{"formula": "IrVO4", "sg": "No. 63", "xc": "r2SCAN+U", "volume [Å³ per atom]": 12.3}
{"formula": "AgGaSi3H2Br2Cl", "sg": "No. 2", "xc": "HSE", "theoretical minimum direct energy gap [eV]": 2.90}
{"formula": "CoSbSe", "sg": "No. 31", "xc": "r2SCAN+D3", "shear modulus G [GPa]": 80, "modulus of elasticity in tension [GPa]": 194}
{"formula": "Mg2TlSn2As5", "sg": "C2", "case": "Ge on Tl's site", "xc": "the study of a defect (r2SCAN, against HSE06's band edges)", "ΔEf of the defect at midgap under optimal growth conditions for its formation [eV]": -0.64}